## Ta2O2(Se2O5)(SeO3)2 (Pc)
DD-r²SCANH with spin-orbit coupling results
offset of the lowest direct gap above the band gap computed with DD-r²SCANH: 0.00 eV

## Mg$_3$HgTe$_4$ (I$\bar{4}$2m)
DD-r²SCANH with spin-orbit coupling results
offset of the lowest direct gap above the band gap computed with DD-r²SCANH: 0.00 eV

## GaAl$_3$N$_4$ (Pm)
DD-r²SCANH with spin-orbit coupling results
offset of the lowest direct gap above the band gap computed with DD-r²SCANH: 0.00 eV

## ilmenite-type CuVO$_3$ (R$\bar{3}$)
DD-r²SCANH with spin-orbit coupling results
offset of the lowest direct gap above the band gap computed with DD-r²SCANH: 0.05 eV

## RbNaO (P4/nmm)
DD-r²SCANH with spin-orbit coupling results
offset of the lowest direct gap above the band gap computed with DD-r²SCANH: 0.11 eV

## AlGeTe (R$\bar{3}$m)
DD-r²SCANH with spin-orbit coupling results
offset of the lowest direct gap above the band gap computed with DD-r²SCANH: 0.00 eV

## Mg2GeSiP4 (I-4)
DD-r²SCANH with spin-orbit coupling results
offset of the lowest direct gap above the band gap computed with DD-r²SCANH: 0.00 eV

## zinc-blende aluminum arsenide (F$\bar{4}$3m)
DD-r²SCANH with spin-orbit coupling results
offset of the lowest direct gap above the band gap computed with DD-r²SCANH: 0.93 eV

## palladium phosphide sulfide (Pbcn)
DD-r²SCANH with spin-orbit coupling results
offset of the lowest direct gap above the band gap computed with DD-r²SCANH: 0.17 eV

## SrZn$_2$BeO$_4$ (I$\bar{4}$2m)
DD-r²SCANH with spin-orbit coupling results
offset of the lowest direct gap above the band gap computed with DD-r²SCANH: 0.07 eV

## cubic potassium perchlorate
DD-r²SCANH results
offset of the lowest direct gap above the band gap computed with DD-r²SCANH: 0.00 eV

## SmZnPO (R$\bar{3}$m)
DD-r²SCANH results
remark: 4f levels left out
offset of the lowest direct gap above the band gap computed with DD-r²SCANH: 0.18 eV